With r2SCAN+rVV10, we obtain for enolic acetylacetone (acacH) on clean Ti(0001) (non-dissociative adsorption, θ = 0.84 nm⁻²) (remark: the slab's magnetism is unchecked; the slab's magnetism is probably much exaggerated; at best metastable, as a reacted form is lower in r2SCAN+rVV10) a shortest adsorbate–surface C–Ti distance of 2.19 Å, a shortest adsorbate–surface O–Ti distance of 2.01 Å, a shortest adsorbate–surface H–Ti distance of 2.18 Å, a maximum change in C–O bond length upon adsorption of 0.217 Å, a largest adsorption-induced change in C-C bond length of 0.165 Å and a maximum change in O–H bond length upon adsorption of -0.068 Å.

With rev-vdW-DF2//r2SCAN+rVV10, we obtain for the reaction HfCp(NMe2)3 → C11H22HfN3* + H* (by C-H scission; HfCp(NMe2)3 = (cyclopentadienyl)tris(dimethylamido)hafnium) at a full inhibitor layer of 1,3-dimethylimidazol-2-ylidene (bound by IMe → C5H7N2* + ½ H2; 3.4 per nm²), less one molecule per cell, on Cu (111), bare (lateral cell area: 1.48 nm²) (remark: not checked against measurements; a higher saddle may lie on the way; an unconfirmed saddle; the inhibitors move aside, over an unknown barrier) a transition-state energy relative to the separated reactants of 1.02 eV, a ΔE‡ (from the adsorbed state) of 1.78 eV and a ΔETS, inhibited minus uninhibited surface, each at its best site of 1.36 eV.

Calculations on the gas-phase dissociative electron attachment e⁻ + GeCpCl3 → GeCl3 + Cp⁻ with r2SCAN-D4//ωB97X-D3(BJ) (remark: not checked against measurements) yield a thermochemical threshold Eth(0 K) of 0.62 eV.

Calculations on the Hᵢ defect in ζ-diniobium pentoxide (chemical potentials referenced to the elemental phases) with r2SCAN with HSE06 band edges (remark: a lower state may be missing; not checked against measurements) yield a defect formation enthalpy with the Fermi energy at midgap of -1.20 eV and a defect charge state q (EF at midgap) of 1 e.

With HISS, we obtain for O_i near the a-Al₂O₃/a-InGaZn₄O₇ interface (1.4 Å into the amorphous Al2O3 from interface 2, bonded to 2 Al + 1 In at charge +1, bonded to 2 Al + 1 In at charge -2, Fermi level at the VBM of amorphous InGaZn4O7, against O2 molecules) (remark: one site in one model; the defect moves or rebonds away from this site; its depth differs with its charge; not checked against measurements) a formation energy, charge state -1 of 3.54 eV and a formation energy, charge state -2 of 5.12 eV.

With RPBE//rev-vdW-DF2, we obtain for dissociation of adsorbed SiH₂F₂ into adsorbed SiHF₂ and an adsorbed H atom on Ni-terminated δ-Ni₂Si(100) (axes b < a < c) (remark: not checked against measurements) a ΔE_rxn (species adsorbed separately) of -0.01 eV.

With rev-vdW-DF2, we obtain for the reaction H2O* → OH* + H* on Si-terminated IrSi(011) (axes b < a < c) an O-H bond length in the transition state (breaking bond) of 1.22 Å, a transition-state imaginary-mode wavenumber with immobile slab atoms, sign dropped of 1156 cm^-1, a net Bader charge on the adsorbate in the activated complex of -0.29 e and a zero-point energy correction to the forward activation energy of -0.15 eV.

With PBE0-D3(BJ)//ωB97X-D3(BJ), we obtain for dissociative ionization of gaseous TiF(OH)₂ to TiF(OH)⁺ + OH + 2e⁻ by electron impact (remark: not checked against measurements) a thermochemical threshold Eth(0 K) of 12.31 eV.